We ran DFT-PBEsol on a two-dimensional structure of HfSnSe₂S₂ (remark: doubtful) and found that its work function Φ is 6.1 eV. When trigonal CdMnSe₂ (P3m1, #156) is calculated with DFT-HSE06, the computed energy gap is 1.5 eV.